Simulation summary

r2SCAN predicts that Bi12GeO20 (I23) has a static ε<sub>r</sub> of 38. As measured, Bi12GeO20 (I23) has a static permittivity of 38 (constant strain). HSE06 gives beta-Al2TiO5 (Cmcm) a static ε<sub>r</sub> of 14.